{"compound": "PtRhCo4Ni2Al8", "space_group": "I4/mmm, #139", "method": "LDA (VWN)", "remark": "doubtful: it includes the strain energy of another functional's geometry", "enthalpy of mixing ΔH_mix from the P4/mmm end members RhCo2NiAl4 and PtCo2NiAl4 [meV/atom]": 0.910}